First-principles data

AlIn₃Sb₃As (Pm), uniaxial [010] strain of +2.4%
functional: GGA-PBE
average volume per atom: 33.2 A^3/atom

MoVS4 (P-6m2), +1% biaxial strain in the (0001) plane
functional: PBE+D3(BJ)
average volume per atom: 17.1 A^3/atom